First-principles data

KSb2 in C2/m by r2SCAN => calculated band gap 0.46 eV
MgNiF4 in Cmmm, (100) surface, 9.9 Å film by PBEsol => calculated band gap 0.34 eV